Calculations on the recoil ejection of HfF from the surface of amorphous HfO2 loaded with 0.8 nm⁻² HF, starting from the bare surface (1.19 nm² cell, 0 K, initial velocity along the outward normal given to the whole HfF unit, which is anchored by 5 Hf-O bonds and whose Hf sits 2.00 Å below the top atom) with PBEsol on r2SCAN geometries (remark: not checked against measurements; a learned potential made the glass) yield a frozen-geometry removal energy E_rem of neutral HfF of 18.96 eV.